formula & space group & case & functional & result \\
\hline
orthorhombic ordered Ga$_{0.75}$Al$_{0.25}$P & Amm2, orthorhombic & - & SCAN & hole effective mass (harmonic mean over directions) 0.253 mₑ \\
Ga5P2As2Sb & Imm2 & (100) surface, 6.0 Å film & PET-MAD-S 1.6 (machine-learned potential) & specific surface energy 0.74 J m-2 \\